Simulation summary

Task: estimate the DFT (PBE) result for O4SbV in I-4m2, tetragonal (remark: not the ground state).
Answer: net magnetic moment μ 0.31 μB per atom